Relaxed structures from a DFT study of a neutral Te atom on Si's site in clean Si(001)-2×1, with its top layer of Sb

They can include metastable forms and reference structures, such as a clean host or a free molecule. Learned potentials proposed many of the starting structures, and made any amorphous part.

A slab (H32Sb16Si207Te), relaxed in r2SCAN+rVV10 with the first 64 atoms held:
256
Lattice="15.3748 0 0 0 15.3748 0 0 0 32.5" pbc="T T F"
H 1.133 1.922 6
H 2.711 1.922 6
H 4.977 1.922 6
H 6.554 1.922 6
H 8.82 1.922 6
H 10.398 1.922 6
H 12.664 1.922 6
H 14.242 1.922 6
H 1.133 5.766 6
H 2.711 5.766 6
H 4.977 5.766 6
H 6.554 5.766 6
H 8.82 5.766 6
H 10.398 5.766 6
H 12.664 5.766 6
H 14.242 5.766 6
H 1.133 9.609 6
H 2.711 9.609 6
H 4.977 9.609 6
H 6.554 9.609 6
H 8.82 9.609 6
H 10.398 9.609 6
H 12.664 9.609 6
H 14.242 9.609 6
H 1.133 13.453 6
H 2.711 13.453 6
H 4.977 13.453 6
H 6.554 13.453 6
H 8.82 13.453 6
H 10.398 13.453 6
H 12.664 13.453 6
H 14.242 13.453 6
Si 0 1.922 6.968
Si 3.844 1.922 6.968
Si 7.687 1.922 6.968
Si 11.531 1.922 6.968
Si 0 5.766 6.968
Si 3.844 5.766 6.968
Si 7.687 5.766 6.968
Si 11.531 5.766 6.968
Si 0 9.609 6.968
Si 3.844 9.609 6.968
Si 7.687 9.609 6.968
Si 11.531 9.609 6.968
Si 0 13.453 6.968
Si 3.844 13.453 6.968
Si 7.687 13.453 6.968
Si 11.531 13.453 6.968
Si 0 0 8.327
Si 3.844 0 8.327
Si 7.687 0 8.327
Si 11.531 0 8.327
Si 0 3.844 8.327
Si 3.844 3.844 8.327
Si 7.687 3.844 8.327
Si 11.531 3.844 8.327
Si 0 7.687 8.327
Si 3.844 7.687 8.327
Si 7.687 7.687 8.327
Si 11.531 7.687 8.327
Si 0 11.531 8.327
Si 3.844 11.531 8.327
Si 7.687 11.531 8.327
Si 11.531 11.531 8.327
Si 1.921 3.844 9.683
Si 5.766 3.843 9.688
Si 9.609 3.843 9.682
Si 13.454 3.843 9.688
Si 1.921 7.688 9.683
Si 5.765 7.689 9.688
Si 9.609 7.689 9.682
Si 13.454 7.688 9.688
Si 1.92 11.534 9.681
Si 5.765 11.533 9.688
Si 9.608 11.533 9.682
Si 13.456 11.536 9.684
Si 1.92 15.372 9.68
Si 5.765 15.373 9.688
Si 9.609 15.373 9.682
Si 13.456 15.37 9.684
Si 1.917 1.918 11.034
Si 5.764 1.92 11.047
Si 9.612 1.919 11.036
Si 13.463 1.915 11.039
Si 1.92 5.766 11.041
Si 5.764 5.766 11.048
Si 9.611 5.766 11.037
Si 13.453 5.766 11.05
Si 1.917 9.613 11.035
Si 5.763 9.612 11.048
Si 9.609 9.612 11.037
Si 13.46 9.616 11.04
Si 1.919 13.453 11.04
Si 9.607 13.453 11.041
Si 5.764 13.454 11.051
Si 13.452 13.453 11.051
Si 0.007 1.921 12.406
Si 3.831 1.913 12.394
Si 7.693 1.917 12.399
Si 11.538 1.907 12.385
Si 0.005 5.767 12.409
Si 3.837 5.767 12.404
Si 7.693 5.766 12.4
Si 11.524 5.766 12.404
Si 0.006 9.612 12.406
Si 3.83 9.62 12.396
Si 7.691 9.615 12.401
Si 11.535 9.624 12.387
Si 0.005 13.454 12.406
Si 3.834 13.454 12.405
Si 7.691 13.453 12.405
Si 11.523 13.453 12.405
Si 11.54 3.827 13.74
Si 11.537 7.703 13.744
Si 0.007 0.001 13.768
Si 3.828 -0.001 13.766
Si 7.693 0.001 13.768
Si 0.01 3.843 13.769
Si 3.819 3.836 13.753
Si 7.696 3.839 13.755
Si 0.007 7.691 13.769
Si 3.818 7.696 13.754
Si 7.694 7.692 13.758
Si 0.006 11.533 13.768
Si 3.827 11.535 13.767
Si 7.692 11.532 13.769
Si 11.519 11.533 13.765
Si 11.522 15.373 13.764
Si 13.45 0 15.108
Si 5.756 3.808 15.079
Si 9.628 3.795 15.098
Si 13.451 3.841 15.108
Si 5.754 7.725 15.079
Si 9.625 7.733 15.103
Si 13.45 7.692 15.11
Si 5.758 11.537 15.107
Si 9.605 11.535 15.146
Si 13.449 11.534 15.108
Si 5.759 15.371 15.106
Si 9.608 15.371 15.144
Si 1.918 0.001 15.15
Si 1.921 3.845 15.153
Si 1.92 7.693 15.154
Si 1.917 11.535 15.151
Si 5.541 5.766 16.315
Si 9.887 5.76 16.298
Si 1.913 1.923 16.52
Si 5.752 1.914 16.463
Si 9.607 1.915 16.514
Si 13.451 1.921 16.46
Si 1.91 5.77 16.521
Si 13.466 5.766 16.456
Si 1.913 9.615 16.522
Si 5.752 9.619 16.463
Si 9.604 9.618 16.518
Si 13.449 9.613 16.46
Si 1.916 13.455 16.521
Si 5.757 13.455 16.464
Si 9.604 13.454 16.518
Si 13.447 13.455 16.461
Si 7.649 1.88 17.836
Si 11.558 1.921 17.848
Si 11.556 9.616 17.849
Si 7.646 9.661 17.841
Si 7.65 13.457 17.849
Si 11.555 13.456 17.848
Si 3.862 1.921 17.856
Si 15.337 1.923 17.854
Si 3.829 5.772 17.887
Te 7.675 5.779 17.862
Si 11.607 5.768 17.865
Si 15.343 5.769 17.859
Si 3.862 9.618 17.858
Si 15.336 9.613 17.854
Si 3.866 13.456 17.854
Si 15.337 13.456 17.853
Si 3.876 0.001 19.219
Si 11.565 0.001 19.211
Si 15.323 0.003 19.215
Si 3.87 3.839 19.224
Si 11.57 3.842 19.213
Si 15.324 3.843 19.216
Si 3.868 7.702 19.228
Si 11.568 7.695 19.213
Si 15.321 7.694 19.217
Si 3.874 11.54 19.221
Si 7.632 11.55 19.225
Si 11.564 11.537 19.212
Si 15.323 11.534 19.215
Si 7.634 15.366 19.223
Si 7.626 3.599 19.401
Si 7.621 7.962 19.425
Si 1.911 0.003 20.491
Si 9.603 0.004 20.486
Si 1.907 3.844 20.498
Si 9.638 3.836 20.525
Si 1.904 7.698 20.5
Si 9.638 7.706 20.53
Si 1.909 11.536 20.491
Si 9.601 11.534 20.487
Si 5.751 0.005 20.668
Si 13.442 0.005 20.656
Si 5.71 3.833 20.713
Si 13.444 3.845 20.661
Si 5.704 7.715 20.723
Si 13.442 7.693 20.662
Si 5.749 11.536 20.669
Si 13.441 11.534 20.657
Si 1.912 1.921 21.825
Si 9.607 1.909 21.836
Si 1.91 5.771 21.821
Si 9.599 5.77 21.827
Si 1.909 9.62 21.828
Si 9.61 9.631 21.841
Si 1.908 13.457 21.819
Si 9.598 13.456 21.815
Si 13.436 13.458 22.048
Si 5.739 1.909 22.09
Si 13.441 1.923 22.055
Si 5.742 5.771 22.082
Si 13.438 5.769 22.051
Si 5.735 9.637 22.097
Si 13.44 9.616 22.057
Si 5.743 13.458 22.065
Si 0.097 1.926 23.277
Si 3.704 1.913 23.311
Si 7.789 1.928 23.287
Si 11.418 1.916 23.296
Si 0.095 5.771 23.277
Si 3.707 5.771 23.299
Si 7.787 5.772 23.29
Si 11.411 5.769 23.285
Si 0.094 9.619 23.28
Si 3.7 9.632 23.317
Si 7.79 9.617 23.289
Si 11.42 9.627 23.302
Si 0.089 13.46 23.272
Si 3.707 13.456 23.293
Si 7.787 13.457 23.277
Si 11.408 13.457 23.278
Sb 0.406 0.001 24.962
Sb 8.126 0.002 24.965
Sb 0.42 3.848 24.962
Sb 3.365 3.846 24.982
Sb 8.126 3.849 24.971
Sb 11.077 3.847 24.97
Sb 0.417 7.694 24.962
Sb 3.363 7.696 24.983
Sb 8.129 7.694 24.973
Sb 11.08 7.691 24.969
Sb 0.397 11.545 24.965
Sb 8.131 11.542 24.969
Sb 11.085 11.549 24.98
Sb 3.342 11.55 24.995
Sb 3.352 15.368 24.988
Sb 11.079 15.369 24.975

A slab (H32Sb16Si207Te), relaxed in r2SCAN+rVV10 with the first 64 atoms held:
256
Lattice="15.3748 0 0 0 15.3748 0 0 0 32.5" pbc="T T F"
H 1.133 1.922 6
H 2.711 1.922 6
H 4.977 1.922 6
H 6.554 1.922 6
H 8.82 1.922 6
H 10.398 1.922 6
H 12.664 1.922 6
H 14.242 1.922 6
H 1.133 5.766 6
H 2.711 5.766 6
H 4.977 5.766 6
H 6.554 5.766 6
H 8.82 5.766 6
H 10.398 5.766 6
H 12.664 5.766 6
H 14.242 5.766 6
H 1.133 9.609 6
H 2.711 9.609 6
H 4.977 9.609 6
H 6.554 9.609 6
H 8.82 9.609 6
H 10.398 9.609 6
H 12.664 9.609 6
H 14.242 9.609 6
H 1.133 13.453 6
H 2.711 13.453 6
H 4.977 13.453 6
H 6.554 13.453 6
H 8.82 13.453 6
H 10.398 13.453 6
H 12.664 13.453 6
H 14.242 13.453 6
Si 0 1.922 6.968
Si 3.844 1.922 6.968
Si 7.687 1.922 6.968
Si 11.531 1.922 6.968
Si 0 5.766 6.968
Si 3.844 5.766 6.968
Si 7.687 5.766 6.968
Si 11.531 5.766 6.968
Si 0 9.609 6.968
Si 3.844 9.609 6.968
Si 7.687 9.609 6.968
Si 11.531 9.609 6.968
Si 0 13.453 6.968
Si 3.844 13.453 6.968
Si 7.687 13.453 6.968
Si 11.531 13.453 6.968
Si 0 0 8.327
Si 3.844 0 8.327
Si 7.687 0 8.327
Si 11.531 0 8.327
Si 0 3.844 8.327
Si 3.844 3.844 8.327
Si 7.687 3.844 8.327
Si 11.531 3.844 8.327
Si 0 7.687 8.327
Si 3.844 7.687 8.327
Si 7.687 7.687 8.327
Si 11.531 7.687 8.327
Si 0 11.531 8.327
Si 3.844 11.531 8.327
Si 7.687 11.531 8.327
Si 11.531 11.531 8.327
Si 1.923 -0.001 9.684
Si 5.765 0.001 9.691
Si 9.611 -0.001 9.686
Si 13.453 0 9.69
Si 1.922 3.841 9.683
Si 5.761 3.829 9.681
Si 9.613 3.829 9.677
Si 13.454 3.841 9.691
Si 1.923 7.688 9.687
Si 5.764 7.688 9.684
Si 9.61 7.687 9.682
Si 13.452 7.686 9.693
Si 1.922 11.534 9.683
Si 5.761 11.548 9.679
Si 9.613 11.545 9.677
Si 13.453 11.531 9.691
Si 1.924 1.92 11.043
Si 9.616 1.918 11.05
Si 1.916 5.763 11.042
Si 5.725 5.755 11.024
Si 9.647 5.754 11.017
Si 1.915 9.612 11.041
Si 5.721 9.623 11.019
Si 9.644 9.619 11.018
Si 1.924 13.454 11.044
Si 5.768 1.92 11.06
Si 13.457 1.921 11.055
Si 13.458 5.763 11.055
Si 13.457 9.608 11.056
Si 5.767 13.456 11.06
Si 9.615 13.455 11.05
Si 13.457 13.453 11.055
Si 7.687 5.529 12.247
Si 7.679 9.852 12.24
Si 0.01 1.921 12.411
Si 3.839 1.918 12.411
Si 7.699 1.908 12.412
Si 11.533 1.917 12.414
Si 0.009 5.763 12.414
Si 3.826 5.757 12.411
Si 11.535 5.76 12.414
Si 0.007 9.609 12.414
Si 3.826 9.617 12.409
Si 11.534 9.611 12.416
Si 0.01 13.453 12.411
Si 3.837 13.456 12.412
Si 7.698 13.467 12.412
Si 11.531 13.454 12.414
Si 0.015 -0.001 13.774
Si 3.838 -0.001 13.778
Si 7.705 0 13.786
Si 0.015 3.841 13.773
Si 3.834 3.837 13.775
Si 7.705 3.798 13.799
Si 11.532 3.838 13.778
Si 0.022 7.686 13.771
Si 3.795 7.688 13.753
Te 7.733 7.691 13.793
Si 11.582 7.684 13.765
Si 0.014 11.532 13.772
Si 3.834 11.536 13.775
Si 11.531 11.534 13.778
Si 7.702 11.577 13.797
Si 11.53 15.373 13.779
Si 5.769 0 15.119
Si 5.765 3.832 15.119
Si 13.464 3.839 15.12
Si 13.481 7.685 15.126
Si 5.765 11.539 15.121
Si 13.463 11.531 15.12
Si 13.461 15.373 15.119
Si 1.927 -0.001 15.159
Si 1.924 3.84 15.159
Si 9.623 3.833 15.167
Si 1.92 7.688 15.165
Si 1.923 11.534 15.158
Si 9.622 11.537 15.165
Si 9.621 15.372 15.163
Si 5.54 7.687 15.282
Si 9.932 7.68 15.4
Si 1.929 1.919 16.53
Si 5.773 1.916 16.477
Si 9.624 1.915 16.537
Si 13.463 1.918 16.473
Si 5.768 5.724 16.506
Si 1.933 5.761 16.529
Si 13.464 5.759 16.472
Si 1.931 9.613 16.529
Si 5.765 9.649 16.508
Si 13.462 9.611 16.472
Si 1.929 13.454 16.53
Si 5.771 13.456 16.477
Si 9.622 13.455 16.536
Si 13.462 13.452 16.473
Si 9.644 5.712 16.586
Si 9.641 9.654 16.582
Si 3.88 1.919 17.865
Si 7.668 1.92 17.862
Si 11.578 1.917 17.869
Si 15.353 1.919 17.864
Si 11.597 5.746 17.891
Si 3.872 5.753 17.881
Si 7.67 5.756 17.875
Si 15.356 5.759 17.863
Si 3.869 9.619 17.881
Si 7.668 9.613 17.874
Si 11.594 9.624 17.889
Si 15.353 9.612 17.863
Si 3.879 13.455 17.865
Si 7.666 13.45 17.862
Si 11.576 13.453 17.868
Si 15.353 13.451 17.864
Si 3.896 -0.001 19.227
Si 3.892 3.83 19.24
Si 7.659 3.834 19.232
Si 11.605 3.824 19.249
Si 15.344 3.838 19.228
Si 3.9 7.686 19.225
Si 7.658 7.685 19.228
Si 11.589 7.686 19.225
Si 15.343 7.685 19.22
Si 3.89 11.542 19.239
Si 7.656 11.535 19.231
Si 11.601 11.546 19.249
Si 15.343 11.533 19.228
Si 7.656 15.372 19.225
Si 11.588 15.373 19.229
Si 15.342 15.373 19.226
Si 1.928 3.834 20.507
Si 9.628 3.836 20.501
Si 1.932 7.685 20.494
Si 9.625 7.685 20.497
Si 1.928 11.536 20.507
Si 9.624 11.534 20.5
Si 1.931 15.373 20.499
Si 9.621 15.372 20.495
Si 5.777 -0.001 20.669
Si 5.778 3.837 20.674
Si 13.478 3.83 20.69
Si 5.778 7.685 20.671
Si 13.467 7.685 20.672
Si 5.777 11.533 20.674
Si 13.476 11.54 20.688
Si 13.467 15.373 20.676
Si 1.93 1.914 21.833
Si 9.624 1.916 21.827
Si 1.933 5.763 21.822
Si 9.624 5.761 21.821
Si 1.933 9.607 21.822
Si 9.622 9.608 21.821
Si 1.93 13.457 21.833
Si 9.622 13.454 21.826
Si 5.78 1.917 22.067
Si 13.475 1.911 22.082
Si 5.78 5.762 22.063
Si 13.469 5.763 22.068
Si 5.779 9.608 22.063
Si 13.469 9.607 22.068
Si 5.778 13.454 22.066
Si 13.474 13.458 22.08
Si 0.131 1.909 23.307
Si 3.746 1.917 23.288
Si 7.815 1.916 23.288
Si 11.433 1.915 23.29
Si 0.128 5.765 23.289
Si 3.744 5.763 23.282
Si 7.815 5.762 23.283
Si 11.432 5.762 23.284
Si 0.128 9.606 23.289
Si 3.744 9.607 23.282
Si 7.813 9.609 23.283
Si 11.431 9.607 23.283
Si 0.129 13.461 23.305
Si 3.745 13.453 23.288
Si 7.813 13.455 23.288
Si 11.431 13.453 23.289
Sb 0.465 3.844 24.975
Sb 3.413 3.843 24.968
Sb 8.149 3.841 24.969
Sb 11.097 3.841 24.969
Sb 0.467 7.686 24.973
Sb 3.414 7.685 24.967
Sb 8.147 7.685 24.965
Sb 11.095 7.685 24.966
Sb 0.465 11.527 24.974
Sb 3.413 11.528 24.968
Sb 8.146 11.53 24.968
Sb 11.094 11.528 24.969
Sb 0.478 15.372 24.998
Sb 3.426 15.373 24.977
Sb 8.146 15.373 24.977
Sb 11.095 15.371 24.977
